Calculated properties

Q: What does r2SCAN+SOC give for Au2Ag3 (C2/m, #12) (remark: doubtful: it includes the strain energy of another functional's geometry)?
A: The formation energy is -0.07 eV/atom.

Task: estimate the r2SCAN result for a neutral V-on-Ru antisite in VRu2Zn (P4/mmm) (32-atom cell, from the pure elements).
Answer: E_form 0.43 eV

Q: What does HSE06 give for Cd(Cu) in CaCuAs (P31m, #157) (1 in 9)?
A: The calculated energy gap between occupied and unoccupied states is 0.000 eV.

Task: estimate the HSE06 result for CsKSr2STe2 (Cm, #8).
Answer: atomic volume 40.8 Å³/atom

Q: What does r2SCAN give for the (100) surface of V3C (Pmmn) (4.1 Å film)?
A: The surface energy γ is 2.57 J m⁻².

Q: What does r2SCAN+D3(BJ) give for a sheet of ZrSeTe (P63mc) (5 layers)?
A: The VBM depth below vacuum is 4.99 eV.

Task: estimate the HSE06 result for the (010) surface of Nb3B4 (Immm) (4.9 Å film) (remark: doubtful: it includes the strain energy of another functional's geometry).
Answer: surface energy γ 4.07 J m⁻²

Q: What does N12-SX give for a (100) slab of In3Al2PAs4 (Imm2, #44) (6.2 Å film)?
A: The calculated E_gap is 0.81 eV.